Simulation summary

Calculations on C(Si)-Sn(Si) in low quartz (SiO₂) (charge 0, atom: C with 4 O at 1.39 to 1.40 Å, part of the defect) with PBEsol ΔSCF on r²SCAN geometries (remark: such values missed their lab check) yield a core-level C 1s binding-energy shift (relative to C on Si's site at charge 0) of -0.36 eV.